Relaxed structures from a DFT study of Cu on Si's site at the Si core of the Frank partial of vacancy type in SiC (P63mc)

They can include metastable forms and reference structures, such as a clean host or a free molecule. Learned potentials proposed many of the starting structures, and made any amorphous part.

The defect in the dipole's cell (C360CuSi359, charge +1), relaxed in r2SCAN:
720
Lattice="15.9459 -19.0004 0.0069 16.0182 19.0004 0.1043 0 0 12.3107" pbc="T T T"
C 15.935 -9.075 0.032
Si 19.472 -8.44 0.047
C 14.195 -6.487 0.049
C 19.478 -6.554 0.067
Si 15.982 -5.933 0.065
Si 21.232 -5.876 0.07
C 16.028 -4.061 0.098
C 21.242 -4.016 0.088
C 10.71 -3.706 0.069
Si 17.792 -3.442 0.101
Si 22.98 -3.351 0.075
Si 12.551 -3.339 0.1
C 17.869 -1.568 0.136
C 23.091 -1.493 0.082
Si 16.133 -0.938 0.149
Si 21.342 -0.937 0.142
C 8.991 2.87 0.116
C 19.512 3.414 0.135
Si 10.74 3.755 0.149
Si 21.272 3.969 0.122
Si 16.038 4.056 0.142
C 10.69 5.607 0.113
Si 7.116 5.75 0.065
C 21.286 5.835 0.094
C 16.013 5.928 0.116
Si 12.461 6.379 0.114
Si 17.774 6.569 0.107
C 7.127 7.654 0.063
C 12.469 8.255 0.094
C 17.77 8.46 0.087
Si 10.661 8.686 0.085
Si 15.994 9.077 0.088
C 10.664 10.566 0.065
C 12.689 -1.512 0.18
Si 10.986 -0.871 0.242
C 16.131 0.927 0.178
C 21.388 0.908 0.22
Si 19.594 1.547 0.179
Si 14.398 1.551 0.198
C 14.298 3.409 0.155
C 11.047 0.916 0.288
Si 9.238 1.046 0.395
Si 6.331 0.247 1.225
C 7.999 -3.324 1.403
Si 4.457 -2.311 1.424
C 4.494 -0.357 1.357
Si 0.802 0.32 1.446
C 25.362 0.418 1.369
C 16.785 -16.755 1.48
C 18.617 -14.201 1.524
C 13.237 -14.031 1.511
Si 15.033 -13.487 1.521
Si 20.403 -13.517 1.548
C 15.043 -11.568 1.547
C 9.728 -11.078 1.53
Si 13.289 -10.816 1.543
C 7.945 -8.382 1.503
Si 11.516 -8.145 1.542
C 6.166 -5.675 1.478
Si 7.97 -5.232 1.462
C 2.634 -2.904 1.453
Si 24.23 -1.119 1.525
Si 27.275 0.505 1.503
C 6.349 2.287 1.478
Si 2.66 2.879 1.476
C 20.402 -11.59 1.573
Si 18.606 -10.998 1.563
C 18.598 -9.1 1.58
C 13.267 -8.925 1.558
C 23.926 -8.747 1.599
Si 16.829 -8.459 1.577
Si 22.119 -8.309 1.594
C 16.843 -6.57 1.601
C 22.119 -6.442 1.606
C 11.521 -6.262 1.558
Si 18.609 -5.942 1.609
Si 13.341 -5.833 1.591
Si 23.871 -5.722 1.604
C 18.643 -4.068 1.634
C 13.397 -3.982 1.635
C 23.851 -3.908 1.604
Si 15.183 -3.421 1.643
Si 20.392 -3.41 1.633
Si 9.815 -3.02 1.612
Si 25.501 -2.981 1.592
C 29.131 -2.963 1.593
C 30.932 -0.314 1.574
C 27.381 2.535 1.582
Si 29.199 3.028 1.592
Si 8.035 3.315 1.629
Si 23.887 3.81 1.601
C 8.029 5.218 1.616
C 23.936 5.654 1.6
C 18.646 5.926 1.646
Si 25.753 6.033 1.626
Si 9.779 6.102 1.643
Si 20.42 6.5 1.632
C 9.798 7.982 1.627
Si 7.983 8.376 1.604
C 15.124 8.421 1.631
C 20.42 8.385 1.617
Si 23.993 8.73 1.614
Si 13.33 8.944 1.629
Si 18.658 9.073 1.621
C 13.32 10.842 1.61
C 18.644 10.972 1.607
Si 11.511 11.305 1.6
Si 22.202 11.414 1.603
Si 16.86 11.629 1.606
C 11.496 13.223 1.587
C 16.846 13.55 1.59
Si 13.228 14.079 1.593
Si 18.64 14.169 1.582
Si 14.986 16.744 1.574
C 15.275 -1.556 1.686
C 20.476 -1.546 1.673
Si 13.553 -0.916 1.716
Si 18.727 -0.942 1.678
C 13.571 0.925 1.745
C 18.73 0.925 1.709
Si 16.98 1.561 1.705
C 11.682 3.322 1.7
C 16.905 3.436 1.68
C 22.107 3.352 1.677
Si 13.416 3.993 1.688
Si 18.653 4.051 1.671
C 13.373 5.841 1.657
Si 15.128 6.537 1.651
C 9.936 -1.182 1.812
Si 11.837 1.511 1.8
Si 22.215 1.507 1.848
C 8.765 -0.103 2.061
C 7.305 -0.572 2.577
Si 24.507 1.272 2.837
Si 7.179 -2.525 2.897
Si 3.563 0.307 2.931
C 14.048 -16.693 3.024
Si 15.875 -16.099 3.027
Si 8.849 -7.849 3.042
C 8.835 -5.949 3.019
Si 5.313 -4.953 3.01
C 5.348 -3.004 2.971
C 1.73 -0.327 2.974
C 3.587 2.237 3.006
Si 5.397 2.914 3.027
C 15.915 -14.173 3.056
Si 17.711 -13.556 3.067
Si 12.385 -13.294 3.056
C 17.717 -11.638 3.095
C 12.384 -11.379 3.076
Si 15.942 -10.97 3.091
Si 21.264 -10.886 3.121
Si 10.639 -10.561 3.07
C 15.935 -9.074 3.11
C 21.252 -9 3.128
C 10.603 -8.67 3.076
Si 14.179 -8.365 3.104
Si 19.473 -8.438 3.125
Si 24.802 -8.044 3.142
C 14.196 -6.487 3.128
C 19.481 -6.549 3.145
C 24.805 -6.176 3.141
Si 15.982 -5.932 3.143
Si 21.237 -5.869 3.147
Si 10.663 -5.574 3.097
Si 26.525 -5.267 3.137
C 10.709 -3.706 3.147
Si 22.996 -3.322 3.133
C 26.497 -3.334 3.133
Si 28.176 -2.345 3.117
C 23.163 -1.418 3.107
C 28.098 -0.275 3.09
Si 29.985 0.35 3.103
C 24.714 3.09 3.104
Si 26.559 3.329 3.133
C 5.383 4.871 3.08
Si 7.116 5.749 3.143
Si 23.074 6.332 3.144
C 7.128 7.653 3.141
C 23.076 8.207 3.15
C 10.666 10.563 3.143
C 21.305 10.846 3.143
C 15.977 10.977 3.148
Si 14.178 11.548 3.147
Si 19.539 11.583 3.142
C 14.154 13.483 3.134
C 19.531 13.504 3.124
Si 15.933 14.181 3.128
C 15.914 16.11 3.114
Si 17.733 16.746 3.097
C 16.029 -4.061 3.176
C 21.254 -4.001 3.163
Si 17.793 -3.441 3.177
Si 12.55 -3.339 3.178
C 17.867 -1.567 3.21
Si 16.132 -0.937 3.224
Si 21.361 -0.918 3.208
C 16.135 0.928 3.244
C 8.991 2.871 3.194
C 14.297 3.409 3.229
C 19.497 3.419 3.216
Si 10.74 3.755 3.227
Si 21.253 3.988 3.207
Si 16.037 4.056 3.215
C 26.604 5.254 3.151
C 10.69 5.607 3.19
C 21.277 5.849 3.175
C 16.012 5.928 3.191
Si 12.462 6.378 3.192
Si 17.773 6.569 3.182
C 12.47 8.253 3.172
C 17.77 8.46 3.163
Si 10.663 8.684 3.163
Si 21.321 8.955 3.154
Si 15.994 9.076 3.165
C 12.688 -1.512 3.257
Si 10.986 -0.871 3.319
C 21.291 0.914 3.335
Si 19.553 1.549 3.269
Si 14.399 1.551 3.269
C 11.046 0.916 3.364
Si 9.238 1.046 3.472
Si 6.332 0.247 4.303
C 4.496 -0.357 4.436
Si 7.971 -5.232 4.539
C 8 -3.324 4.48
C 2.634 -2.905 4.531
Si 4.458 -2.311 4.502
Si 0.792 0.321 4.522
C 25.264 0.456 4.45
C 16.783 -16.755 4.561
C 18.617 -14.202 4.602
C 13.233 -14.038 4.59
Si 15.03 -13.49 4.599
Si 20.403 -13.518 4.627
C 15.041 -11.571 4.624
C 9.73 -11.096 4.602
Si 18.606 -10.998 4.641
Si 13.286 -10.822 4.62
C 13.266 -8.929 4.635
C 7.946 -8.384 4.58
Si 11.516 -8.144 4.62
C 11.521 -6.261 4.636
C 6.166 -5.676 4.556
Si 24.227 -1.109 4.624
C 30.901 -0.31 4.645
Si 27.194 0.531 4.597
C 6.349 2.287 4.556
Si 2.659 2.879 4.555
Si 14.977 16.749 4.65
C 20.401 -11.591 4.652
C 18.598 -9.099 4.658
C 23.925 -8.752 4.678
Si 16.83 -8.459 4.655
Si 22.119 -8.309 4.671
C 16.843 -6.569 4.679
C 22.118 -6.441 4.683
Si 18.61 -5.941 4.686
Si 13.341 -5.833 4.668
Si 23.868 -5.715 4.677
C 18.644 -4.067 4.71
C 13.397 -3.982 4.712
C 23.845 -3.894 4.674
Si 15.182 -3.42 4.719
Si 20.395 -3.409 4.707
Si 9.815 -3.02 4.69
Si 25.499 -2.978 4.675
C 29.116 -2.94 4.663
C 20.486 -1.548 4.737
Si 18.727 -0.941 4.749
C 27.368 2.52 4.666
Si 29.191 3.023 4.673
Si 8.036 3.315 4.707
Si 23.881 3.795 4.659
Si 18.639 4.056 4.748
C 8.029 5.218 4.694
C 23.933 5.645 4.67
C 13.374 5.84 4.734
C 18.64 5.931 4.723
Si 25.756 6.004 4.691
Si 9.779 6.102 4.722
Si 15.129 6.536 4.728
Si 20.412 6.512 4.709
C 9.799 7.982 4.705
Si 7.983 8.374 4.683
C 15.125 8.42 4.708
C 20.416 8.393 4.695
Si 23.994 8.726 4.689
Si 13.332 8.941 4.707
Si 18.655 9.076 4.699
C 13.321 10.837 4.688
C 18.643 10.974 4.684
Si 11.513 11.299 4.682
Si 22.202 11.412 4.68
Si 16.86 11.629 4.684
C 11.499 13.214 4.671
C 16.846 13.55 4.668
Si 13.223 14.083 4.668
Si 18.641 14.169 4.659
C 15.272 -1.555 4.761
Si 13.551 -0.915 4.792
C 13.571 0.926 4.819
C 18.692 0.924 4.791
Si 16.958 1.561 4.785
C 11.682 3.322 4.777
C 16.894 3.437 4.758
C 22.092 3.359 4.75
Si 13.416 3.992 4.765
C 9.937 -1.182 4.89
Si 11.837 1.511 4.877
Si 22.164 1.513 4.925
C 8.766 -0.104 5.139
C 7.307 -0.572 5.654
Si 24.467 1.267 5.943
C 5.349 -3.004 6.049
Si 7.18 -2.525 5.975
C 1.725 -0.328 6.047
Si 3.56 0.307 6.007
C 14.037 -16.696 6.106
Si 15.868 -16.101 6.107
C 15.911 -14.175 6.134
Si 17.708 -13.558 6.145
Si 12.379 -13.3 6.134
Si 10.637 -10.565 6.142
Si 8.848 -7.851 6.119
C 8.835 -5.95 6.096
Si 5.313 -4.954 6.088
C 3.585 2.237 6.085
Si 5.397 2.913 6.106
C 17.716 -11.64 6.173
C 12.382 -11.384 6.154
Si 15.94 -10.972 6.168
Si 21.264 -10.886 6.199
C 15.935 -9.076 6.187
C 21.252 -9 6.205
C 10.602 -8.673 6.151
Si 14.178 -8.367 6.18
Si 19.473 -8.438 6.202
Si 24.801 -8.044 6.217
C 19.48 -6.551 6.222
C 14.195 -6.488 6.204
C 24.803 -6.176 6.213
Si 15.981 -5.933 6.22
Si 21.235 -5.872 6.224
Si 10.663 -5.575 6.175
Si 26.523 -5.267 6.217
C 21.249 -4.006 6.239
C 10.71 -3.706 6.225
Si 22.989 -3.324 6.211
C 26.491 -3.338 6.213
Si 28.161 -2.34 6.202
C 23.144 -1.423 6.186
C 28.046 -0.275 6.169
Si 29.958 0.35 6.186
C 24.693 3.088 6.182
Si 26.542 3.318 6.215
C 5.382 4.87 6.158
C 26.597 5.246 6.228
Si 7.116 5.749 6.221
C 21.27 5.861 6.247
Si 23.07 6.338 6.213
C 7.128 7.653 6.22
C 23.075 8.21 6.223
C 17.77 8.462 6.242
Si 10.663 8.684 6.242
Si 21.32 8.956 6.231
Si 15.993 9.076 6.244
C 10.666 10.563 6.223
C 21.304 10.846 6.221
C 15.977 10.977 6.226
Si 14.177 11.549 6.223
Si 19.538 11.583 6.22
C 14.153 13.485 6.207
C 19.531 13.504 6.201
Si 15.932 14.182 6.203
C 15.911 16.111 6.187
Si 17.73 16.746 6.172
C 16.027 -4.061 6.252
Si 17.79 -3.442 6.253
Si 12.551 -3.339 6.255
C 17.86 -1.568 6.281
C 12.69 -1.511 6.335
Si 16.127 -0.936 6.299
Si 21.345 -0.922 6.281
C 16.121 0.929 6.326
Si 14.391 1.552 6.349
Si 19.517 1.552 6.339
C 8.992 2.87 6.272
C 14.294 3.41 6.309
C 19.483 3.423 6.289
Si 10.741 3.755 6.305
Si 21.234 4.005 6.273
Si 16.034 4.057 6.296
C 10.691 5.607 6.268
C 16.011 5.929 6.271
Si 12.462 6.378 6.27
Si 17.772 6.571 6.261
C 12.47 8.252 6.25
Si 10.987 -0.871 6.397
C 11.048 0.917 6.442
C 21.243 0.91 6.399
Si 9.24 1.046 6.55
Si 6.331 0.247 7.38
C 4.494 -0.358 7.512
C 16.777 -16.757 7.639
C 6.166 -5.676 7.634
Si 7.971 -5.232 7.617
C 8 -3.324 7.558
C 2.633 -2.905 7.607
Si 4.457 -2.311 7.578
Si 0.787 0.318 7.596
C 25.229 0.447 7.599
C 6.349 2.287 7.633
Si 2.656 2.877 7.633
C 18.615 -14.203 7.68
C 13.226 -14.042 7.67
Si 15.025 -13.493 7.677
Si 20.402 -13.518 7.705
C 15.039 -11.573 7.702
C 20.401 -11.59 7.73
C 9.728 -11.088 7.676
Si 18.605 -10.999 7.718
Si 13.284 -10.823 7.696
C 18.597 -9.101 7.735
C 13.266 -8.929 7.712
Si 16.828 -8.461 7.732
C 7.945 -8.384 7.658
Si 22.118 -8.309 7.749
Si 11.515 -8.146 7.696
C 11.521 -6.263 7.713
Si 13.341 -5.833 7.745
C 23.843 -3.908 7.744
C 29.12 -2.956 7.732
Si 24.196 -1.123 7.715
C 30.904 -0.314 7.715
Si 27.173 0.518 7.739
Si 23.858 3.826 7.717
C 23.925 5.665 7.74
C 16.846 13.55 7.744
Si 13.224 14.084 7.743
Si 18.64 14.169 7.736
Si 14.975 16.746 7.723
C 23.926 -8.748 7.757
C 16.841 -6.571 7.756
C 22.117 -6.444 7.76
Si 18.607 -5.944 7.764
Si 23.868 -5.722 7.75
C 18.637 -4.071 7.787
C 13.397 -3.982 7.79
Si 15.183 -3.42 7.797
Si 20.384 -3.417 7.781
Si 9.815 -3.02 7.767
Si 25.49 -2.977 7.753
C 15.275 -1.554 7.841
C 20.455 -1.557 7.798
Si 18.709 -0.941 7.821
C 27.353 2.515 7.755
Si 29.176 3.017 7.757
Si 8.036 3.315 7.785
C 16.893 3.438 7.838
C 22.067 3.387 7.807
Si 13.416 3.992 7.845
Si 18.639 4.057 7.829
C 8.029 5.218 7.772
C 13.374 5.841 7.813
C 18.641 5.931 7.804
Si 25.749 6.017 7.763
Si 9.779 6.102 7.799
Si 15.129 6.537 7.807
Si 20.415 6.509 7.791
C 9.798 7.982 7.783
Si 7.983 8.376 7.761
C 15.124 8.421 7.787
C 20.419 8.39 7.775
Si 23.993 8.726 7.765
Si 13.331 8.943 7.785
Si 18.656 9.075 7.778
C 13.319 10.841 7.765
C 18.643 10.973 7.762
Si 11.511 11.304 7.762
Si 22.202 11.412 7.758
Si 16.86 11.629 7.761
C 11.495 13.222 7.754
Si 13.553 -0.915 7.872
C 13.571 0.926 7.902
C 18.675 0.925 7.87
Si 22.099 1.541 7.942
Si 16.948 1.562 7.865
C 11.682 3.322 7.856
C 9.937 -1.182 7.968
Si 11.837 1.511 7.957
C 8.766 -0.103 8.216
C 7.306 -0.572 8.732
Si 24.281 1.354 8.924
C 5.348 -3.004 9.126
Si 7.179 -2.525 9.052
C 1.725 -0.328 9.122
Si 3.559 0.307 9.083
C 14.023 -16.705 9.186
Si 15.858 -16.106 9.186
C 15.908 -14.178 9.211
Si 17.706 -13.559 9.222
Si 12.373 -13.295 9.211
C 12.382 -11.379 9.232
Si 15.94 -10.972 9.245
Si 10.636 -10.564 9.219
C 10.601 -8.672 9.229
Si 8.848 -7.85 9.197
C 8.835 -5.95 9.174
Si 5.313 -4.953 9.165
C 23.069 -1.489 9.224
C 28.117 -0.361 9.205
C 3.585 2.236 9.161
Si 5.397 2.913 9.183
C 24.677 3.124 9.227
C 5.382 4.87 9.235
Si 17.73 16.746 9.249
C 17.715 -11.641 9.25
Si 21.264 -10.885 9.277
C 15.934 -9.076 9.264
C 21.253 -8.997 9.285
Si 14.178 -8.366 9.257
Si 19.471 -8.44 9.28
Si 24.8 -8.036 9.298
C 19.476 -6.555 9.3
C 14.195 -6.487 9.282
C 24.801 -6.165 9.295
Si 15.981 -5.933 9.298
Si 21.23 -5.877 9.301
Si 10.662 -5.575 9.252
Si 26.518 -5.247 9.3
C 16.028 -4.061 9.331
C 21.236 -4.017 9.315
C 10.71 -3.706 9.302
Si 17.791 -3.443 9.333
Si 12.551 -3.339 9.333
Si 22.97 -3.348 9.273
C 26.484 -3.306 9.297
Si 28.178 -2.328 9.27
Si 21.306 -0.937 9.332
Si 29.951 0.328 9.264
C 8.992 2.87 9.35
Si 26.515 3.35 9.278
C 26.587 5.272 9.297
C 10.691 5.607 9.346
Si 7.116 5.75 9.298
C 21.277 5.85 9.335
C 16.012 5.929 9.35
Si 23.074 6.333 9.298
Si 12.462 6.379 9.348
Si 17.773 6.57 9.342
C 7.127 7.653 9.297
C 23.077 8.207 9.305
C 12.469 8.254 9.328
C 17.77 8.461 9.321
Si 10.661 8.686 9.319
Si 21.321 8.955 9.311
Si 15.994 9.077 9.322
C 10.664 10.565 9.301
C 21.305 10.846 9.3
C 15.977 10.978 9.304
Si 14.177 11.551 9.3
Si 19.539 11.583 9.298
C 14.153 13.486 9.284
C 19.531 13.504 9.279
Si 15.932 14.182 9.28
C 15.912 16.109 9.262
C 17.866 -1.568 9.366
C 12.69 -1.511 9.413
Si 16.13 -0.937 9.382
C 16.128 0.929 9.414
C 21.228 0.901 9.443
Si 19.513 1.549 9.411
Si 14.395 1.551 9.432
C 14.296 3.409 9.389
C 19.491 3.42 9.371
Si 10.74 3.755 9.383
Si 21.249 3.991 9.356
Si 16.036 4.057 9.376
Si 10.987 -0.871 9.475
C 11.048 0.916 9.521
Si 9.239 1.046 9.628
Si 6.331 0.247 10.458
C 7.999 -3.324 10.636
C 4.494 -0.357 10.589
C 16.782 -16.758 10.713
C 13.225 -14.033 10.747
C 7.945 -8.383 10.736
C 6.166 -5.676 10.712
Si 7.97 -5.232 10.694
C 2.633 -2.904 10.685
Si 4.456 -2.311 10.656
Si 0.793 0.317 10.672
C 23.995 0.754 10.704
C 6.349 2.287 10.71
Si 2.657 2.878 10.709
C 18.616 -14.202 10.757
Si 15.026 -13.491 10.754
Si 20.402 -13.518 10.781
C 15.04 -11.571 10.779
C 20.401 -11.59 10.807
C 9.727 -11.084 10.757
Si 18.605 -11 10.795
Si 13.287 -10.817 10.772
C 18.596 -9.101 10.813
C 13.266 -8.925 10.789
C 23.926 -8.747 10.833
Si 16.828 -8.46 10.809
Si 22.122 -8.301 10.827
Si 11.515 -8.145 10.774
C 16.841 -6.571 10.833
C 22.124 -6.429 10.839
C 11.52 -6.262 10.791
Si 18.607 -5.943 10.842
Si 13.341 -5.833 10.823
Si 23.877 -5.688 10.831
C 23.856 -3.851 10.827
Si 9.815 -3.02 10.845
C 29.126 -2.952 10.813
Si 25.496 -2.868 10.825
Si 23.963 -1.08 10.795
C 30.918 -0.319 10.792
Cu 27.387 0.647 10.828
C 27.286 2.676 10.848
Si 29.158 3.013 10.834
Si 23.888 3.8 10.806
C 8.029 5.219 10.85
C 23.932 5.646 10.832
Si 25.751 6.024 10.844
Si 7.983 8.377 10.838
Si 23.993 8.728 10.845
C 13.32 10.841 10.843
C 18.644 10.973 10.84
Si 11.512 11.306 10.836
Si 22.202 11.413 10.836
Si 16.86 11.63 10.839
C 11.499 13.221 10.825
C 16.846 13.551 10.822
Si 13.226 14.087 10.821
Si 18.64 14.169 10.814
Si 14.981 16.744 10.801
C 18.641 -4.069 10.867
C 13.397 -3.982 10.868
Si 15.183 -3.421 10.876
Si 20.392 -3.416 10.865
C 15.275 -1.556 10.92
C 20.477 -1.551 10.897
Si 18.724 -0.944 10.91
Si 22.173 1.46 10.939
Si 8.036 3.315 10.862
C 11.682 3.322 10.934
C 22.118 3.316 10.886
C 16.901 3.436 10.918
Si 13.416 3.993 10.923
Si 18.648 4.053 10.909
C 13.373 5.841 10.891
C 18.644 5.928 10.883
Si 9.779 6.102 10.877
Si 15.128 6.537 10.885
Si 20.418 6.505 10.871
C 9.798 7.983 10.86
C 15.124 8.422 10.865
C 20.419 8.388 10.854
Si 13.33 8.944 10.862
Si 18.657 9.074 10.856
C 9.937 -1.182 11.045
Si 13.553 -0.916 10.95
C 13.571 0.925 10.981
C 18.707 0.923 10.961
Si 11.837 1.511 11.035
Si 16.967 1.56 10.952
C 8.765 -0.103 11.294
C 7.305 -0.572 11.809
Si 7.179 -2.525 12.129
Si 24.982 1.354 12.112
Si 5.312 -4.953 12.243
C 5.347 -3.004 12.204
C 1.728 -0.328 12.202
Si 3.561 0.307 12.161
C 3.587 2.237 12.238
C 14.037 -16.705 12.255
Si 15.867 -16.103 12.256
C 15.911 -14.176 12.287
Si 17.709 -13.558 12.299
Si 12.389 -13.276 12.291
C 17.716 -11.639 12.328
C 12.389 -11.367 12.31
Si 15.941 -10.97 12.323
Si 10.637 -10.561 12.3
C 10.602 -8.671 12.307
Si 14.179 -8.365 12.335
Si 8.848 -7.849 12.275
C 8.835 -5.95 12.252
Si 10.662 -5.575 12.33
Si 29.994 0.324 12.339
Si 5.397 2.913 12.26
C 5.383 4.871 12.312
C 15.914 16.109 12.343
Si 17.732 16.746 12.328
Si 21.264 -10.884 12.353
C 21.253 -8.997 12.359
Si 24.8 -8.036 12.371
C 24.802 -6.163 12.368
Si 26.521 -5.247 12.362
C 26.492 -3.303 12.354
Si 28.198 -2.341 12.361
C 28.197 -0.381 12.404
C 24.712 3.122 12.36
Si 26.57 3.432 12.388
C 26.598 5.315 12.404
Si 23.078 6.332 12.378
C 23.078 8.206 12.383
Si 21.323 8.955 12.388
C 21.305 10.846 12.377
C 15.977 10.977 12.381
Si 14.178 11.551 12.378
Si 19.539 11.583 12.376
C 14.154 13.486 12.363
C 19.531 13.504 12.357
Si 15.933 14.182 12.359
